crystal & space group & system & functional & remark & result \\
\hline
one Sr atom on free-standing graphene with a single C vacancy & - & - & rev-vdW-DF2 on r2SCAN+rVV10 geometries & the same calculation in r2SCAN+rVV10 missed its lab check & binding energy (at its deepest site, against the free atom, positive if bound) 3.39 eV; energy relative to the free atom (at the transition state for passing through) 3.67 eV; energy relative to an adatom on the pristine sheet (at its deepest site) -2.46 eV; energy relative to an adatom on the pristine sheet (at the transition state for passing through) 4.60 eV \\
individual Pt atom on a free-standing graphene membrane with one C vacancy, its 3 undercoordinated neighbours replaced by N & - & - & rev-vdW-DF2 on r2SCAN+rVV10 geometries & the same calculation in r2SCAN+rVV10 missed its lab check & binding energy (at its deepest site, against the free atom, positive if bound) 3.17 eV; energy relative to the free atom (at the transition state for passing through) -1.02 eV; energy relative to an adatom on the pristine sheet (at its deepest site) -1.31 eV; energy relative to an adatom on the pristine sheet (at the transition state for passing through) 0.83 eV \\
NiAl & Pm-3m & O-O pair (O off-centre on a vacant Ni site), CsCl type structure, 108-site supercell & PBEsol on rescaled r2SCAN geometries & not checked against measurements; may include binding to the vacancy beside O; the two sharing one site, which wasn't tried, may be lower; the interaction reaches far, so further shells and periodic images may matter & binding energy (of the most stable configuration found, positive if they attract) 1.196 eV \\
one Li adatom on free-standing monolayer 1T-PtSe2 with one Pt vacancy & - & - & rev-vdW-DF2 on r2SCAN+rVV10 geometries & the same calculation in r2SCAN+rVV10 missed its lab check; a much deeper state that heals the lattice may be missing; a lower state that displaces an atom of the sheet isn't counted & binding energy (at its deepest site, against the free atom, positive if bound) 2.65 eV; energy relative to an adatom on the pristine sheet (at its deepest site) -0.64 eV \\
Mo & Im-3m & Al-N pair (Al on Mo's site and interstitial N), 108-site supercell, 2.37 Å apart, sharing 2 host neighbours, N beside 5 Mo & PBEsol on rescaled r2SCAN geometries & not checked against measurements; the interaction reaches far, so further shells and periodic images may matter & binding energy (positive if they attract) -0.100 eV \\
one sodium atom on a free-standing graphene sheet with a 21.8° tilt boundary of 5- and 7-membered carbon rings & - & - & rev-vdW-DF2 on r2SCAN+rVV10 geometries & the same calculation in r2SCAN+rVV10 missed its lab check & binding energy (at its deepest site, against the free atom, positive if bound) 1.16 eV; energy relative to the free atom (at the transition state for passing through) 8.48 eV; energy relative to an adatom on the pristine sheet (at its deepest site) -0.46 eV; energy relative to an adatom on the pristine sheet (at the transition state for passing through) 9.19 eV \\
Bi adatom on freestanding N-doped divacancy graphene with 4 N atoms substituted at the vacancy edge & - & - & HSE06+rVV10 on r2SCAN+rVV10 geometries & the same calculation in r2SCAN+rVV10 missed its lab check & binding energy (at its deepest site, against the free atom, positive if bound) 2.90 eV; energy relative to the free atom (at the transition state for passing through) 0.98 eV; energy relative to an adatom on the pristine sheet (at its deepest site) -2.70 eV; energy relative to an adatom on the pristine sheet (at the transition state for passing through) 1.17 eV \\
single Mo atom on suspended pristine single-layer h-BN, 6% biaxial tension applied & - & - & rev-vdW-DF2 on r2SCAN+rVV10 geometries & the same calculation in r2SCAN+rVV10 missed its lab check & binding energy (at its deepest site, against the free atom, positive if bound) 0.32 eV; energy relative to the free atom (at the transition state for passing through) 2.34 eV \\
Re adatom on free-standing 1H-MoS2 monolayer with a θ = 21.8° 5-7 tilt GB featuring Mo-Mo bonds & - & - & r2SCAN+rVV10 & this method missed its lab check; a second code binds it more weakly & binding energy (at its deepest site, against the free atom, positive if bound) 6.16 eV \\
individual Li atom on a free-standing 1H-MoSe2 membrane with a defect cut from its upper face by removing one Mo and three Se atoms bonded to it & - & - & rev-vdW-DF2 on r2SCAN+rVV10 geometries & the same calculation in r2SCAN+rVV10 missed its lab check & binding energy (at its deepest site, against the free atom, positive if bound) 2.59 eV; energy relative to the free atom (at the transition state for passing through) -2.33 eV; energy relative to an adatom on the pristine sheet (at its deepest site) -1.18 eV; energy relative to an adatom on the pristine sheet (at the transition state for passing through) -0.93 eV \\
one Mn atom on substrate-free monolayer 1H-TaS2 with one vacant Ta site & - & - & rev-vdW-DF2 & the same calculation in r2SCAN+rVV10 missed its lab check & binding energy (at its deepest site, against the free atom, positive if bound) 8.03 eV; energy relative to bulk Mn (at its deepest site) -4.09 eV; energy relative to an adatom on the pristine sheet (at its deepest site) -4.41 eV \\
single Y atom on free-standing ML 1T-SnS2 with a top-bottom S vacancy pair at the shortest possible separation & - & - & r2SCAN+rVV10 & this method missed its lab check & binding energy (at its deepest site, against the free atom, positive if bound) 7.83 eV; energy relative to the free atom (at the transition state for passing through) -5.21 eV; energy relative to bulk Y (at its deepest site) -3.50 eV; energy relative to bulk Y (at the transition state for passing through) -0.87 eV; energy relative to an adatom on the pristine sheet (at its deepest site) -1.93 eV; energy relative to an adatom on the pristine sheet (at the transition state for passing through) 0.70 eV \\